{"compound": "CuGaTeS", "space_group": "#9", "method": "LDA", "formation energy [eV per atom]": -0.46}
{"compound": "NiAl2", "space_group": "Fm-3m", "method": "vdW-DF", "formation energy [eV per atom]": -0.49}
{"compound": "ruthenium palladium nickel germanide RuPdNi2Ge2", "space_group": "#99", "method": "HSE06", "formation energy [eV per atom]": -0.38}
{"compound": "Ba2CdB2O6", "space_group": "#12", "method": "r²SCAN", "formation energy [eV per atom]": -2.69}
{"compound": "Nb4TiMo intermetallic", "space_group": "#164", "method": "HSE06", "formation energy [eV per atom]": 0.01}
{"compound": "strontium silver gallium germanide SrAg2GaGe", "space_group": "#44", "method": "r²SCAN", "formation energy [eV per atom]": -0.34}
{"compound": "titanium germanide Ti2Ge", "space_group": "#139", "method": "rVV10", "formation energy [eV per atom]": -0.40}
{"compound": "ordered Rb2Se0.5S2.5", "space_group": "#8", "method": "r²SCAN", "formation energy [eV per atom]": -0.98}